At the HSE06 ΔSCF on r2SCAN+rVV10 geometries level, an N atom (bonded to 2 C and Ta; one of 4 alike) of intact adsorbed Ta(NMe2)5 on amorphous HfO2 with 6.7 OH per nm² (coverage 0.84 per nm²) (remark: not checked against measurements; one small patch, and a learned potential made the glass; a bond of the surface opens) shows a N 1s BE shift, ref. N bonded to 2 C and Ta in gaseous Ta(NMe2)5, averaged over 5 such atoms of -0.49 eV.

According to r2SCAN ΔSCF on r2SCAN+rVV10 geometries, an N atom (in a molecule with no bond to the surface; bonded to C and W; one of 2 alike) of intact adsorbed W(NtBu)2(NMe2)2 on (101) surface of α-cristobalite SiO2 bearing 2.4 trimethylsiloxy and 2.4 OH groups per square nanometer (at a coverage of 0.61/nm²) (remark: not checked against measurements; one of several forms of this termination) has a core-level N 1s binding-energy shift (relative to N bonded to C and W in gaseous W(NtBu)2(NMe2)2) of -0.76 eV, an initial-state part of the N 1s shift (relative to N bonded to C and W in gaseous W(NtBu)2(NMe2)2) of -0.18 eV and a final-state (screening) part of the N 1s shift (relative to N bonded to C and W in gaseous W(NtBu)2(NMe2)2) of -0.58 eV.